Computed values

Task: estimate the PBEsol on r²SCAN geometries result for Re diffusing by the vacancy mechanism in Ti₂N (#136) (replacing titanium, with a titanium-site vacancy as its partner) (remark: not checked against measurements; activation energies built on it missed their lab check).
Answer: migration barrier in all three dimensions 3.69 eV and maximum saddle-point energy of the dopant-moving jumps, with the lowest dopant–vacancy pair as zero 3.69 eV

Q: What does HSE06 on r²SCAN geometries give for a Ga atom (bonded to 4 O; to 5 O without the defect; 1.95 Å from the defect) at an O vacancy (charge +2; the missing O was bonded to 1 In and 2 Ga; nearest metals Ga at 2.0 Å, In at 2.1 Å, In at 2.8 Å, Ga at 3.0 Å and Ga at 3.1 Å) in amorphous InGaZnO₄ cooled from the melt at 270 K/ps (remark: such values missed their lab check; a learned potential made the glass)?
A: The ⁷¹Ga quadrupole coupling C_Q (eQV_zz/h) is -20.9 MHz.

Task: estimate the RPBE//r²SCAN+rVV10 result for the reaction O-SiH3* + O → O-SiH2* + OH (hydrogen abstraction by a radical; following O-H* + SiH3(NiPr2) → O-SiH3* + HNiPr2; the grafted Si is bonded to one O of the surface) on α-cristobalite SiO2(101) with 4.9 single silanols per nm² (1.63 nm² cell) (remark: not checked against measurements; no saddle was found).
Answer: overall barrier height including desorption, max(E_j − E_i) over all states i and later states j 0.25 eV

Q: What does PBEsol on r²SCAN geometries give for diffusion of interstitial Ir in Ti (#194) (remark: not checked against measurements)?
A: The solution energy at the highest saddle point, relative to bulk Ir is 0.65 eV.

Q: What does DD-PBE0 on HSE06 geometries give for substitutional Co (Co_{Ge}) in Ge (at the measured lattice, charge -2, spin 3/2, about Td symmetry, nucleus: Ge with 4 Ge at 2.44 to 2.46 Å, 10.11 Å from the atom with the most spin, mean of 12 alike) (remark: the isotropic part lacks core polarization)?
A: The isotropic component of the germanium-73 hyperfine tensor is -1.34 MHz and the ⁷³Ge axial hyperfine parameter b (defined by A∥ = a + 2b) is -0.07 MHz.

Task: estimate the HSE06 result for the Au-In pair (Au_{Si}–In_{Si}) in Si (ground-state structure at each charge state q) (remark: the spin is unsure).
Answer: (+/0) charge transition level above the VBM 0.22 eV, d(E_T − E_V)/dp, +1/0 level 2 meV/GPa and shift per unit pressure of the (+1/0) trap depth measured from the conduction band edge, E_C − E_T -20 meV/GPa

Q: What does r2SCAN give for Si on As's site next to Sn on Ga's site in zinc-blende GaAs (F-43m) (charge 0, C3v symmetry, local vibrational mode: the highest of 2, 2-fold degenerate)?
A: The KE(defect Si)/KE(mode) is 0.79, the maximum kinetic energy distribution (KED) fraction among the 3 gallium atoms 2.37 Å from the defect's silicon is 0.07, the fraction of the mode's kinetic energy on a Ga atom 2.37 Å from the defect's Si atom (2nd largest fraction among 3 such atoms) is 0.07 and the squared amplitude of the normalised mass-weighted eigenvector on a Ga atom 2.37 Å from the defect Si, 3rd largest of 3 such values is 0.07.

Q: What does rev-vdW-DF2 give for the band of the N-H stretch of NH bonded to two Mo and N (one mode per cell) at the reacting site after the step N2H4 → NHNH2* + H* (N2H4 dissociates at a bond to H) on bare molybdenum (110) substrate (slab model with a cell area of 1.1 nm²) (remark: the product may have lower forms)?
A: The mean bond distance of the stretching bonds is 1.029 Å.

Task: estimate the r²SCAN+rVV10 result for the reaction C5H5* → C5H4* + H* (ligand's decomposition on a metal; following CpH → C5H5* + H) on clean (110) surface of W (1.13 nm² simulation cell).
Answer: net charge of the reacting H atom from Bader analysis of the transition state -0.12 e

Q: What does r2SCAN give for a near-interface interstitial H atom in the Al₂O₃-on-Al₀.₂₅Ga₀.₇₅N(0001) stack (depth 5.1 Å in amorphous Al₂O₃ from interface 1 (Ga-polar (0001) Al₀.₂₅Ga₀.₇₅N/a-Al₂O₃), q = +1: bonded to 1 O, q = -1: bonded to 2 Al) (remark: one site in one model; shallow levels aren't counted; its depth differs with its charge)?
A: The equilibrium charge state with E_F = E_VBM of Al₀.₂₅Ga₀.₇₅N is 1 e and the lowest-energy charge state with the Fermi level at the Al₀.₂₅Ga₀.₇₅N CBM is -1 e.

Q: What does HISS give for defect complex V_O + 2 H near the heterointerface of a monoclinic HfO₂(001) film on amorphous SiO₂ (distance to interface 1 = 0.7 Å, in m-HfO₂) (remark: one site in one model; a metastable level in HSE06; the same calculation in HSE06 missed its lab check)?
A: The Fermi level above the monoclinic HfO₂ VBM at which charge states +2 and +1 have equal formation energy is 5.75 eV and the Fermi level above the monoclinic HfO₂ VBM at which charge states +1 and 0 have equal formation energy is 3.05 eV.

Q: What does r²SCAN+rVV10 give for an adsorbed 4-atom Pd cluster on hydroxylated monoclinic-phase HfO₂(1̄11) carrying 2.3 terminal and 2.3 bridging OH per nm² (unreacted with the surface) (remark: this method missed its lab check; may include a change of the surface itself)?
A: The heaped or upright minus flat-lying energy difference is -0.56 eV.